First-principles data

Calculations on a Zn atom (neighbours O at 1.91, 1.97, 2.07 and 2.11 Å; nearest metal Ga at 2.85 Å; 5.99 Å from the defect) at an O vacancy (charge +1; the missing O was bonded to 2 Ga and 1 Zn; nearest metals Ga at 1.1 Å, Zn at 2.1 Å, Ga at 2.8 Å, Ga at 3.0 Å and Ga at 3.2 Å) in InGaZnO4 in the amorphous state with HSE06 on r2SCAN geometries (remark: not checked against measurements; a learned potential made the glass; the isotropic part lacks core polarization; this form is never the stable one in HSE06) yield a Fermi contact term a_iso for ⁶⁷Zn of -6.8 MHz, a principal value of A(⁶⁷Zn) with the smallest magnitude of -1.7 MHz, a ⁶⁷Zn HFC tensor principal value of intermediate magnitude of -8.8 MHz and a largest-magnitude ⁶⁷Zn A-tensor principal component of -9.8 MHz.
Calculations on a Zn atom (neighbours O at 1.89, 1.93, 1.94 and 2.02 Å; nearest metal Ga at 2.95 Å; 3.18 Å from the defect) at an O vacancy (charge +1; the missing O was bonded to 2 Ga and 1 Zn; nearest metals Ga at 1.4 Å, Ga at 1.7 Å, Zn at 2.6 Å, Zn at 3.1 Å and Zn at 3.2 Å) in a-Ga-Zn-O (cation ratio Ga:Zn = 1:5) with r2SCAN meta-GGA (remark: not checked against measurements; a learned potential made the glass; the structure isn't a minimum in HSE06; the isotropic part lacks core polarization; this form is never the stable one in HSE06) yield a Fermi contact term a_iso for ⁶⁷Zn of -4.8 MHz, a principal value of A(⁶⁷Zn) with the smallest magnitude of -4.6 MHz, a ⁶⁷Zn HFC tensor principal value of intermediate magnitude of -4.8 MHz and a largest-magnitude ⁶⁷Zn A-tensor principal component of -5.0 MHz.